First-principles data

compound & space group & case & method & result \\
\hline
SnGe3Si6 & I-4m2 & -1% uniaxial strain along [110] & HSE & volume 22 Å³ per atom \\
ZnInGaS4 & I-4 & on the lattice of ZnInGaSe4 & r2SCAN+D4 & lowest optical phonon at the zone centre (negative if imaginary) 91.75 cm⁻¹; mean electronic relative permittivity 5.334; long-wavelength refractive index (mean over directions) 2.309 \\
FeCd2Ag & #123 & +3% biaxial strain in the (001) plane & r²SCAN & volume 18 Å³ per atom \\
Mo3Ir & Pm-3n & +2% uniaxial strain along [111] & PET-OMat-S (machine-learned potential) & volume 16 Å³ per atom \\